Al(CH3) adsorbed on Al/Ni-terminated NiAl(110) precovered with 12.8 Al per nm², 0.94 nm² cell by rev-vdW-DF2 (remark: this method missed its lab check on clean surfaces) => reaction energy of formation from solid aluminum, gaseous CH4 and gaseous H2 0.04 eV, coverage-induced change in adsorption energy from the clean surface (positive if weaker) 0.35 eV
the aqueous cleavage of the Si-Si bond of SiH3-SiH3 (a cluster model of silicon) by water (helped by NH3), 3 further explicit waters, etchant at 1 mol/L, associative path by ωB97M-V/C-PCM//B3LYP-D4 (remark: this method missed its lab check) => Gibbs free energy of the product complex relative to the separated reactants at 25 °C -44.8 kJ mol⁻¹
the gas-phase reaction HfCp2Cl2 + SiH(OSiH3)3 → HfHCp2Cl + SiCl(OSiH3)3, second reactant: a molecular model of a hydride; surface modeled: silica by ωB97X-D3(BJ) => ΔS_rxn at 298 K and 1 bar 29.4 J/(mol K), zero-point energy correction to the reaction enthalpy -5.3 kJ mol⁻¹
an O vacancy near the interface of nitrided SiO2 on the polar faces of 4H-SiC, 3.9 Å into the amorphous SiO2 from interface 1, the Si face, (0001), of 4H-SiC against nitrided SiO2, at a site bonded to 2 Si by HSE (remark: one site in one model; not converged with the cell's size; this method missed its lab check) => +2/0 trap level above the valence band edge of 4H-SiC 0.47 eV, E_CBM − ε(+2/0) in 4H-SiC 2.67 eV, thermodynamic charge-state transition energy (+2/0) measured from the valence band top of amorphous SiO2 2.99 eV, conduction band minimum of amorphous SiO2 minus the (+2/0) charge transition level 4.48 eV
anatase (titanium dioxide), interstitial tungsten, atoms exchanged with reservoirs of the pure elements by r2SCAN with HSE06 band edges (remark: a lower state may be missing; an unsure finite-size correction; not checked against measurements) => formation energy with the Fermi level at midgap -4.71 eV, most stable charge state with the Fermi level at midgap 6 e
the gas-phase reaction Hf(CH3)2Cp2 + Si(OH)(OSiH3)3 → Hf(OSi(OSiH3)3)(CH3)2Cp + CpH, second reactant: a molecular model of a lone silanol; surface modeled: silica by ωB97M-V//ωB97X-D3(BJ) => transmission coefficient κ (Eckart tunneling, highest TS, 100 °C) 3, transmission coefficient κ (Eckart tunneling, highest TS, 200 °C) 1.9, transmission coefficient κ (Eckart tunneling, highest TS, 300 °C) 1.6, transmission coefficient κ (Eckart tunneling, highest TS, 400 °C) 1.4
wurtzite zinc oxide, interstitial hydrogen paired with substitutional lithium on the zinc site, charge 0, C3v symmetry, atom: the defect's Li, with 4 O, 1 H and 3 Zn as neighbours by r²SCAN => maximum eigenvalue of the atom's 3×3 on-site Hessian block (all other atoms frozen) 7.48 eV/Å², second-largest eigenvalue of the single-atom Hessian (all other atoms frozen) 7.35 eV/Å², self-force constant along the softest principal axis with the rest of the lattice frozen 3.70 eV/Å²
Σ49 (9-14)[11-2] symmetric tilt grain boundary in bcc W by PBEsol+SOC + Landauer transport (remark: the same calculation in r2SCAN missed its lab check) => resistance–area product (RA) 1.79 fΩ m², ⟨R⟩, average electron reflection probability 58.8 %, Landauer conductance per unit area 0.3285 ×10¹⁵ S/m²
otherwise H-covered Si(001)-2×1, reaction SnH3* + H* → SnH2* + H2(g) (elimination from an adsorbed fragment; the group's H leaves with the other site's H) at the two atoms of one dimer (Ge-SnH3 and Ge-H), 2.36 nm² cell by HSE06-D3(BJ)//r2SCAN+rVV10 (remark: its k-points omit Γ, so the gap may be too wide; the path's product lies well above the lowest) => calculated band gap of the thin slab after the reaction step (surface states included, any gas-phase product removed) 1.08 eV, vacuum-aligned highest occupied eigenvalue of the slab in the final state without any gas-phase product -5.18 eV, position of the reacted slab's lowest empty electronic state relative to E_vac after release of any product gas -4.09 eV
BuSH adsorbed on bare cubic TaN(100), distorted, coverage 0.65 per nm², intact by vdW-DF2 (remark: the same calculation in r2SCAN+rVV10 missed its lab check; the thin slab distorts; the surface is metastable, as it has a lower form) => binding energy to the surface (negative if bound) -0.92 eV
Pd (palladium) (#225), interstitial nitrogen diffusion, at the highest-energy saddle point for 3D diffusion, N coordinated by 3 Pd by r²SCAN (remark: run without spin, though r2SCAN would give the crystal moments) => d_min(N-Pd) 1.87 Å, shortest distance from N to any Pd site of the undistorted host lattice 1.62 Å, nitrogen hopping distance 1.70 Å
rutile TiO2 with 1 Ti replaced by Be and 2 interstitial hydrogen in a supercell of 8 formula units, most stable ordering identified (P1), optimized at zero stress, undistorted rutile axes labeled so that a ≤ b by PBEsol on r2SCAN+rVV10 geometries (remark: not checked against measurements; the rutile cell is partly reconstructed) => average Born effective charge of O along the a axis -2.68 e, bb component of the Born effective charge tensor averaged over O sites -2.69 e, mean Born effective charge Z*cc of O -3.01 e, average Born effective charge of H along the a axis 0.68 e, bb component of the Born effective charge tensor averaged over H sites 0.68 e, mean Born effective charge Z*cc of H 0.58 e
Si(100)-(2×1) with one Cl on each dimer atom and adsorbed MoOCl4, associative (non-dissociative) adsorption at 0.85 nm⁻² by RPBE-D3//r2SCAN+rVV10 (remark: not checked against measurements; the gap nearly closes, so it's sensitive to the cell and method) => binding energy to the surface (negative if bound) -0.39 eV
a 2-atom Pd cluster on Cu(100), lowest form found, unreacted with the surface by r2SCAN+rVV10 (remark: this method missed its lab check) => binding energy per atom relative to isolated adatoms (positive = bound) 0.12 eV, binding energy of one atom to the rest of the adsorbed cluster, relative to an isolated adatom (positive if bound) 0.25 eV, average binding energy per atom of the supported cluster, free-atom reference (positive = bound) 4.11 eV
gas-phase reaction SiMe3(OMe) + HF → SiMe3F + MeOH by PBE0-D3(BJ) (remark: not checked against measurements) => reaction enthalpy at 298 K -44.4 kJ mol⁻¹, entropy of reaction at 298 K and 1 bar 12 J/(mol K)
gaseous SiEt2Cl2, name: dichlorodiethylsilane by ωB97M-V without VV10//ωB97X-D3(BJ) => total dipole moment 2.33 D
dissociative electron attachment to gas-phase CHClBr2 yielding H⁻ and CClBr2 by CCSD(T)//ωB97X-D3(BJ) (remark: not checked against measurements) => 0 K thermochemical threshold energy 3.25 eV
indium gallium oxide (amorphous, 2 In per 1 Ga), O atom (neighbours Ga at 1.87 Å (which has 4 O), In at 2.10 Å (3 O), In at 2.22 Å (6 O), In at 2.56 Å (6 O); 4.02 Å from the defect) at an O vacancy holding one H (charge 0; as H on metal; the missing O was bonded to 2 In and 2 Ga; nearest metals Ga at 1.9 Å, Ga at 2.1 Å, In at 2.2 Å, In at 2.6 Å and Ga at 3.4 Å) by r²SCAN (remark: a learned potential made the glass; it may ionize in a larger cell; this form is never the stable one in HSE06) => local s spin magnetization inside the PAW sphere 0.005 electrons, p component of the local spin magnetization in the PAW sphere 0.043 electrons
isolated neutral Sc–Sn atom pair, lowest state found, impact parameter b = 0, vs. Ecm by scalar-relativistic LDA (remark: not checked against measurements) => minimum approach distance at an energy of 1 eV 1.940 Å, minimum approach distance at an energy of 3 eV 1.841 Å, minimum approach distance at an energy of 10 eV 1.644 Å, minimum approach distance at an energy of 30 eV 1.407 Å, minimum approach distance at an energy of 100 eV 1.113 Å, minimum approach distance at an energy of 300 eV 0.842 Å
(-111) facet of monoclinic HfO2 bearing 2.3 terminal and 6.9 bridging chlorine atoms per square nanometer, bis(cyclopentadienyl)ruthenium adsorbed, 1.31 nm² surface unit cell, gas-phase pressure of 10 Pa by transition-state theory on HSE06-D3(BJ)//r2SCAN+rVV10 (remark: not checked against measurements; includes the strain of a crowded layer) => log10 of the equilibrium site occupancy (fraction of sites) by the intact molecule at 250 °C, neglecting reactions -7.0
indium gallium oxide (amorphous, 1 In per 1 Ga), O atom (neighbours Ga at 1.84 Å (which has 4 O), In at 2.08 Å (5 O), In at 2.10 Å (5 O)), no defects, quench #3, broadening = 1 eV, energy calibrated to expt. ZnO peak by r2SCAN with half a core hole (remark: not checked against measurements; a learned potential made the glass) => O K-edge absorption intensity at the top of peak 1 of 3 (as a cross section) 0.75 Mb, absolute height of the 2nd of 3 peaks in the oxygen K-edge absorption spectrum 1.10 Mb, σ_peak (O K-edge XAS, peak 3 of 3) 0.43 Mb
the reaction Ir(cyclo[CCHCHCHCH])(C2H4)2* → Ir(C2H4)2* + cyclo[CCHCHCHCH]* on Ir(211) by rev-vdW-DF2 (remark: this method missed its lab check; the barrier may be too low, as DFT didn't follow the whole path) => forward barrier Ea,fwd, referenced to the adsorbed reactant 0.65 eV
amorphous In-Ga-Zn oxide (In:Ga:Zn = 2:1:1), O atom (bonded to 2 In, 1 Ga and 1 Zn; to 2 In and 1 Zn without the defect; 3.57 Å from the defect) at interstitial H (charge +1; as a hydroxyl; nearest metals In at 2.6 Å, In at 2.8 Å, Ga at 2.8 Å, In at 2.9 Å and Ga at 3.1 Å) by r²SCAN (remark: such values missed their lab check; a learned potential made the glass) => NQCC C_Q for ¹⁷O 1.20 MHz, EFG asymmetry parameter η 0.86
HfCp(NMe2)3 adsorbed on bare rutile SnO2(110), coverage 0.78 per nm², reacted: split into HfC9H17N2 (on O) and C2H6N (on Sn), 1 Hf-N bond opened by HSE06-D3//r2SCAN+rVV10 (remark: not checked against measurements; depends on the slab's thickness; other products may be lower) => E_ads for reactive adsorption from the gas phase (negative if exothermic) -3.28 eV
bis(N,N'-diisopropylacetamidinato)cobalt adsorbed on α-cristobalite SiO2(101) with 4.9 single silanols per nm², associative (non-dissociative) adsorption at 0.61 nm⁻² by r2SCAN+rVV10 (remark: this method missed its lab check) => binding energy to the surface (negative if bound) -1.23 eV
gaseous Ti(NMe2)3⁺, singlet, cation of: tris(dimethylamido)titanium by ωB97X-D3(BJ) => distance from central Ti to ligand N 1.834 Å, bond angle ∠(N–Ti–N) 113 °
InGaZnO4 (IGZO) (#10), vacant indium site paired with substitutional tin on the indium site, row-ordered Ga/Zn, charge state -2, at two In sites, one coordinated by 6 O (2.15–2.21 Å), the other by 6 O (2.17–2.23 Å) by r²SCAN => O Bader charge (one atom, 3.5 Å from the defect center) -1.29 e, O Bader charge (one atom, 3.6 Å from the defect center) -1.31 e, O Bader charge (one atom, 3.8 Å from the defect center) -1.26 e, O Bader charge (one atom, 3.9 Å from the defect center) -1.29 e, In Bader charge (one atom, 4.2 Å from the defect center) 1.94 e, In Bader charge (one atom, 4.3 Å from the defect center) 1.93 e
reaction HF + Si(OSiH3)3(NHSiH3) → SiF(OSiH3)3 + SiH3(NH2) in aqueous solution, pure water as a continuum only, non-dissociated solutes at 1 mol/L by LC-ωPBE-D3(BJ)/SMD//B3LYP-D4 (remark: checked against only a few measurements; the continuum hydrates HF too weakly) => ΔG_rxn at 25 °C -59.2 kJ mol⁻¹
zincblende cadmium telluride, substitutional platinum on the cadmium site by r2SCAN+rVV10 (remark: the spin is unsure) => number of unpaired electrons in the 0 charge state 2, number of unpaired electrons in the -1 charge state 1, m_loc(Pt), q = 0, PAW-sphere projection 0.75 μB, m_loc(Pt), q = -1, PAW-sphere projection 0.44 μB
gas-phase reaction Zr(OEt)4 + H2O → Zr(OH)(OEt)3 + EtOH by ωB97M-V//PBE0-D3(BJ) (remark: not checked against measurements; the saddle lies below the separated products; the reactants first form a complex; the barrier from the reactants' complex may be much higher) => apparent enthalpy barrier of the single step at 298 K, relative to infinitely separated reactants -11.7 kJ mol⁻¹, one-step Gibbs activation energy at 298 K and 1 bar with respect to the free reactants 37 kJ mol⁻¹, one-step Gibbs activation energy at 500 K and 1 bar with respect to the free reactants 71 kJ mol⁻¹, one-step Gibbs activation energy at 700 K and 1 bar with respect to the free reactants 103 kJ mol⁻¹
amorphous phase of In-Ga-Zn-O with 2:3:1 cation stoichiometry, O atom (bonded to 2 In and 1 Ga; 3.19 Å from the defect) at an O vacancy holding one H (charge -1; as H on metal; the missing O was bonded to 2 In, 1 Ga and 1 Zn; nearest metals In at 1.5 Å, In at 1.8 Å, In at 2.6 Å, In at 2.8 Å and Ga at 3.4 Å) by HSE06 on r2SCAN geometries (remark: such values missed their lab check; a learned potential made the glass; metals trap two of the electrons, and in HSE06 such forms are almost never as stable as charge +1) => NQCC C_Q for ¹⁷O 6.11 MHz
Mo_4 on single-layer MoSe2, lowest-energy geometry found, no chemical reaction with the support by GGA-PBEsol (remark: the same calculation in r2SCAN+rVV10 missed its lab check; rests on an intact structure that is metastable against reacting with the surface) => binding energy per atom relative to isolated adatoms (positive = bound) 2.68 eV, binding energy of one atom to the rest of the adsorbed cluster, relative to an isolated adatom (positive if bound) 4.05 eV, formation energy per atom relative to the bulk metal 3.17 eV, average binding energy per atom of the supported cluster, free-atom reference (positive = bound) 3.95 eV, energy cost of dividing into two surface-bound clusters with 2 and 2 atoms 3.82 eV